DFT results

Q: What does DFT-r2SCAN give for Ca2Pt3Al4Ge (P-4m2)?
A: The average partial charge on calcium by Bader partitioning is 1.43 e, the average partial charge on platinum by Bader partitioning is -2.94 e, the average partial charge on aluminum by Bader partitioning is 1.79 e and the average partial charge on germanium by Bader partitioning is -1.24 e.

Q: What does DFT-r2SCAN give for Y3PtAgAuIn3 (P-6)?
A: The average partial charge on yttrium by Bader partitioning is 1.72 e, the average partial charge on platinum by Bader partitioning is -1.99 e, the average partial charge on silver by Bader partitioning is -0.93 e, the average partial charge on gold by Bader partitioning is -1.67 e and the average partial charge on indium by Bader partitioning is -0.19 e.

Q: What does DFT-r2SCAN give for LaTaON2 (P21/c)?
A: The average partial charge on lanthanum by Bader partitioning is 2.03 e, the average partial charge on tantalum by Bader partitioning is 2.71 e, the average partial charge on oxygen by Bader partitioning is -1.38 e and the average partial charge on nitrogen by Bader partitioning is -1.68 e.

Q: What does DFT-r2SCAN give for rhombohedral Li3Pd3Zn2 (R3m, no. 160)?
A: The average partial charge on lithium by Bader partitioning is 0.85 e, the average partial charge on palladium by Bader partitioning is -0.89 e and the average partial charge on zinc by Bader partitioning is 0.06 e.